We ran r2SCAN + SOC on free holes in TiLaO2N (I2_12_12_1) and found that its Seebeck coefficient at 600 K and a carrier concentration of 1e+18 cm⁻³ is 682 μV/K, its Seebeck coefficient at 600 K and a carrier concentration of 1e+19 cm⁻³ is 484 μV/K, its Seebeck coefficient at 600 K and a carrier concentration of 1e+20 cm⁻³ is 287 μV/K and its Seebeck coefficient at 600 K and a carrier concentration of 1e+21 cm⁻³ is 102 μV/K.
We ran r2SCAN + SOC on electrons in MgGa2SiAs4 (I-42m) and found that its Seebeck coefficient at 600 K and a carrier concentration of 1e+18 cm⁻³ is -432 μV/K, its Seebeck coefficient at 600 K and a carrier concentration of 1e+19 cm⁻³ is -244 μV/K and its Seebeck coefficient at 600 K and a carrier concentration of 1e+20 cm⁻³ is -98 μV/K.
When free holes in ReBa2NaO6 (Fm-3m) is calculated with r2SCAN + SOC, the Seebeck coefficient at 600 K and a carrier concentration of 1e+18 cm⁻³ is 840 μV/K, the Seebeck coefficient at 600 K and a carrier concentration of 1e+19 cm⁻³ is 642 μV/K, the Seebeck coefficient at 600 K and a carrier concentration of 1e+20 cm⁻³ is 443 μV/K and the Seebeck coefficient at 600 K and a carrier concentration of 1e+21 cm⁻³ is 245 μV/K.
When holes in BaSrNF (R3m) is calculated with HSE06 + SOC (remark: The holes are so heavy that they may hop rather than move in bands, which the calculation assumes), the Seebeck coefficient at 600 K and a carrier concentration of 1e+18 cm⁻³ is 889 μV/K, the Seebeck coefficient at 600 K and a carrier concentration of 1e+19 cm⁻³ is 691 μV/K, the Seebeck coefficient at 600 K and a carrier concentration of 1e+20 cm⁻³ is 492 μV/K and the Seebeck coefficient at 600 K and a carrier concentration of 1e+21 cm⁻³ is 293 μV/K.
When holes in CdZnSe2 (Cm) is calculated with r2SCAN + SOC, the Seebeck coefficient at 600 K and a carrier concentration of 1e+18 cm⁻³ is 601 μV/K, the Seebeck coefficient at 600 K and a carrier concentration of 1e+19 cm⁻³ is 405 μV/K, the Seebeck coefficient at 600 K and a carrier concentration of 1e+20 cm⁻³ is 222 μV/K and the Seebeck coefficient at 600 K and a carrier concentration of 1e+21 cm⁻³ is 90 μV/K.
We ran HSE06 + SOC on holes in ZnAl2GeN4 (I-42m) and found that its Seebeck coefficient at 600 K and a carrier concentration of 1e+18 cm⁻³ is 774 μV/K, its Seebeck coefficient at 600 K and a carrier concentration of 1e+19 cm⁻³ is 576 μV/K, its Seebeck coefficient at 600 K and a carrier concentration of 1e+20 cm⁻³ is 380 μV/K and its Seebeck coefficient at 600 K and a carrier concentration of 1e+21 cm⁻³ is 202 μV/K.
We ran HSE06 + SOC on free holes in BeNa2F4 (P2_1/c) (remark: The holes are so heavy that they may hop rather than move in bands, which the calculation assumes) and found that its Seebeck coefficient at 600 K and a carrier concentration of 1e+18 cm⁻³ is 911 μV/K, its Seebeck coefficient at 600 K and a carrier concentration of 1e+19 cm⁻³ is 713 μV/K, its Seebeck coefficient at 600 K and a carrier concentration of 1e+20 cm⁻³ is 515 μV/K and its Seebeck coefficient at 600 K and a carrier concentration of 1e+21 cm⁻³ is 316 μV/K.
We ran HSE06 + SOC on free holes in Bi2AgS3Cl (P2_1/m) and found that its Seebeck coefficient at 600 K and a carrier concentration of 1e+18 cm⁻³ is 719 μV/K, its Seebeck coefficient at 600 K and a carrier concentration of 1e+19 cm⁻³ is 521 μV/K, its Seebeck coefficient at 600 K and a carrier concentration of 1e+20 cm⁻³ is 324 μV/K and its Seebeck coefficient at 600 K and a carrier concentration of 1e+21 cm⁻³ is 132 μV/K.
We ran HSE06 + SOC on free holes in NbSe2Cl2 (P-1) and found that its Seebeck coefficient at 600 K and a carrier concentration of 1e+18 cm⁻³ is 717 μV/K, its Seebeck coefficient at 600 K and a carrier concentration of 1e+19 cm⁻³ is 518 μV/K, its Seebeck coefficient at 600 K and a carrier concentration of 1e+20 cm⁻³ is 321 μV/K and its Seebeck coefficient at 600 K and a carrier concentration of 1e+21 cm⁻³ is 126 μV/K.
We ran r2SCAN + SOC on n-type conduction in Pd2Ni2Zr3Sb4 (Pm) (remark: The undoped crystal's own electrons and holes change the coefficient by 10 μV/K or more up to 10²¹ per cm³ at 300 K, up to 10²¹ at 600 K and up to 10²¹ at 900 K, and the second set's often at heavier doping and lower temperature too. Those values hang on the overlap, and on giving electrons and holes the same relaxation time. HSE06 gives these bands no gap) and found that its Seebeck coefficient at 600 K and a carrier concentration of 1e+18 cm⁻³ is -30 μV/K, its Seebeck coefficient at 600 K and a carrier concentration of 1e+19 cm⁻³ is -30 μV/K, its Seebeck coefficient at 600 K and a carrier concentration of 1e+20 cm⁻³ is -32 μV/K and its Seebeck coefficient at 600 K and a carrier concentration of 1e+21 cm⁻³ is -37 μV/K.
When n-type conduction in Li2Sn(OH)6·2H2O (P2_1/c) is calculated with HSE06 + SOC, the Seebeck coefficient at 600 K and a carrier concentration of 1e+18 cm⁻³ is -499 μV/K, the Seebeck coefficient at 600 K and a carrier concentration of 1e+19 cm⁻³ is -303 μV/K and the Seebeck coefficient at 600 K and a carrier concentration of 1e+20 cm⁻³ is -129 μV/K.
We ran HSE06 + SOC on free holes in skutterudite CoAs3 (Im-3) and found that its Seebeck coefficient at 600 K and a carrier concentration of 1e+18 cm⁻³ is 314 μV/K, its Seebeck coefficient at 600 K and a carrier concentration of 1e+19 cm⁻³ is 150 μV/K and its Seebeck coefficient at 600 K and a carrier concentration of 1e+20 cm⁻³ is 50 μV/K.
When free holes in Ba2GeP2 (P2_1/c) is calculated with HSE06 + SOC, the Seebeck coefficient at 600 K and a carrier concentration of 1e+18 cm⁻³ is 656 μV/K, the Seebeck coefficient at 600 K and a carrier concentration of 1e+19 cm⁻³ is 459 μV/K, the Seebeck coefficient at 600 K and a carrier concentration of 1e+20 cm⁻³ is 268 μV/K and the Seebeck coefficient at 600 K and a carrier concentration of 1e+21 cm⁻³ is 102 μV/K.
We ran r2SCAN + SOC on n-type conduction in anticotunnite Cs2S and found that its Seebeck coefficient at 600 K and a carrier concentration of 1e+18 cm⁻³ is -495 μV/K, its Seebeck coefficient at 600 K and a carrier concentration of 1e+19 cm⁻³ is -304 μV/K, its Seebeck coefficient at 600 K and a carrier concentration of 1e+20 cm⁻³ is -150 μV/K and its Seebeck coefficient at 600 K and a carrier concentration of 1e+21 cm⁻³ is -42 μV/K.
When free holes in Sn2Ni2NbSc (R3m) is calculated with r2SCAN + SOC (remark: The undoped crystal's own electrons and holes change the coefficient by 10 μV/K or more up to 10¹⁹ per cm³ at 600 K and up to 10²⁰ at 900 K, and the second set's often at heavier doping and lower temperature too. Those values, of which some even have their sign reversed, hang on the gap, and on giving electrons and holes the same relaxation time. HSE06 gives these bands a gap of 0.60 eV), the Seebeck coefficient at 600 K and a carrier concentration of 1e+18 cm⁻³ is -72 μV/K, the Seebeck coefficient at 600 K and a carrier concentration of 1e+19 cm⁻³ is 407 μV/K, the Seebeck coefficient at 600 K and a carrier concentration of 1e+20 cm⁻³ is 316 μV/K and the Seebeck coefficient at 600 K and a carrier concentration of 1e+21 cm⁻³ is 138 μV/K.
When holes in alpha'-Sr2SiO4 (Pnma) is calculated with HSE06 + SOC, the Seebeck coefficient at 600 K and a carrier concentration of 1e+18 cm⁻³ is 772 μV/K, the Seebeck coefficient at 600 K and a carrier concentration of 1e+19 cm⁻³ is 574 μV/K, the Seebeck coefficient at 600 K and a carrier concentration of 1e+20 cm⁻³ is 378 μV/K and the Seebeck coefficient at 600 K and a carrier concentration of 1e+21 cm⁻³ is 192 μV/K.
We ran HSE06 + SOC on electrons in K2TiF6 (P63mc) (remark: The electrons are so heavy that they may hop rather than move in bands, which the calculation assumes) and found that its Seebeck coefficient at 600 K and a carrier concentration of 1e+18 cm⁻³ is -922 μV/K, its Seebeck coefficient at 600 K and a carrier concentration of 1e+19 cm⁻³ is -724 μV/K, its Seebeck coefficient at 600 K and a carrier concentration of 1e+20 cm⁻³ is -525 μV/K and its Seebeck coefficient at 600 K and a carrier concentration of 1e+21 cm⁻³ is -325 μV/K.
When free holes in Na4OI2 (I4/mmm) is calculated with HSE06 + SOC, the Seebeck coefficient at 600 K and a carrier concentration of 1e+18 cm⁻³ is 802 μV/K, the Seebeck coefficient at 600 K and a carrier concentration of 1e+19 cm⁻³ is 604 μV/K, the Seebeck coefficient at 600 K and a carrier concentration of 1e+20 cm⁻³ is 407 μV/K and the Seebeck coefficient at 600 K and a carrier concentration of 1e+21 cm⁻³ is 221 μV/K.
When n-type conduction in SnSr4O6 (R-3c) is calculated with HSE06 + SOC, the Seebeck coefficient at 600 K and a carrier concentration of 1e+18 cm⁻³ is -451 μV/K, the Seebeck coefficient at 600 K and a carrier concentration of 1e+19 cm⁻³ is -257 μV/K and the Seebeck coefficient at 600 K and a carrier concentration of 1e+20 cm⁻³ is -96 μV/K.
When n-type conduction in ordered Mg0.25Cd0.75O (Cmmm) is calculated with HSE06 + SOC, the Seebeck coefficient at 600 K and a carrier concentration of 1e+18 cm⁻³ is -384 μV/K, the Seebeck coefficient at 600 K and a carrier concentration of 1e+19 cm⁻³ is -196 μV/K and the Seebeck coefficient at 600 K and a carrier concentration of 1e+20 cm⁻³ is -62 μV/K.
We ran HSE06 + SOC on n-type conduction in BaSb (P-62m) and found that its Seebeck coefficient at 600 K and a carrier concentration of 1e+18 cm⁻³ is -505 μV/K, its Seebeck coefficient at 600 K and a carrier concentration of 1e+19 cm⁻³ is -342 μV/K, its Seebeck coefficient at 600 K and a carrier concentration of 1e+20 cm⁻³ is -174 μV/K and its Seebeck coefficient at 600 K and a carrier concentration of 1e+21 cm⁻³ is -72 μV/K.
When n-type conduction in RbSbO2 (C2/c) is calculated with r2SCAN + SOC, the Seebeck coefficient at 600 K and a carrier concentration of 1e+18 cm⁻³ is -584 μV/K, the Seebeck coefficient at 600 K and a carrier concentration of 1e+19 cm⁻³ is -386 μV/K, the Seebeck coefficient at 600 K and a carrier concentration of 1e+20 cm⁻³ is -196 μV/K and the Seebeck coefficient at 600 K and a carrier concentration of 1e+21 cm⁻³ is -60 μV/K.
When free holes in ZnSe (R3m) is calculated with r2SCAN + SOC, the Seebeck coefficient at 600 K and a carrier concentration of 1e+18 cm⁻³ is 592 μV/K, the Seebeck coefficient at 600 K and a carrier concentration of 1e+19 cm⁻³ is 395 μV/K, the Seebeck coefficient at 600 K and a carrier concentration of 1e+20 cm⁻³ is 209 μV/K and the Seebeck coefficient at 600 K and a carrier concentration of 1e+21 cm⁻³ is 75 μV/K.
We ran HSE06 + SOC on n-type conduction in CuCl-IV and found that its Seebeck coefficient at 600 K and a carrier concentration of 1e+18 cm⁻³ is -428 μV/K, its Seebeck coefficient at 600 K and a carrier concentration of 1e+19 cm⁻³ is -236 μV/K and its Seebeck coefficient at 600 K and a carrier concentration of 1e+20 cm⁻³ is -83 μV/K.